Crystal & Space group & Case & Theory & Remark & Substitutional energy [eV] \\
\hline
MoPAs & C2/m & Se$_{P}$ center, 1-in-12 replacement & PET-OMat-S (machine-learned potential) & - & 0.67 \\
FeIr3 & P4/mmm & Ir-site Bi (site 2 of 2), site fraction 1/24 & r²SCAN & - & 1.92 \\
Hf$_2$PtS$_3$Se$_3$ & - & P$_{Se}$ center (site 1 of 3) in a sheet, 1-in-9 replacement & LDA & doubtful: it includes the strain energy of another functional's geometry & 1.59 \\
tetragonal SrTiO$_3$ & I4/mcm & Br$_{O}$ center (6-fold site), 1-in-24 replacement & r²SCAN+D3(BJ) & doubtful: it includes the strain energy of another functional's geometry & 5.41 \\
Cd3SbClI2 & Pm & Se substituting for I (2-fold site), 1 in 8 & GGA-PBEsol & doubtful & 1.17 \\
Zr$_3$Te$_2$ & I4/mmm & I$_{Te}$ center, 1-in-10 replacement & r²SCAN+D3(BJ) & - & 0.41 \\
monoclinic InVO$_4$ & C2/m & Ta$_{V}$ center (site 1 of 2), 1-in-4 replacement & r²SCAN+rVV10 & - & -1.33 \\
Ta$_2$PdS$_6$ & C2/m & In$_{Pd}$ center, 1-in-5 replacement & rVV10 & - & 0.65 \\